{"formula": "La5PdSe4", "sg": "I4/mmm, no. 139", "xc": "r2SCAN+rVV10", "V/N [Å^3/atom]": 28.2}
{"formula": "SrSn2Sb2", "sg": "R-3m", "xc": "DFT-r2SCAN", "V/N [Å^3/atom]": 32.8}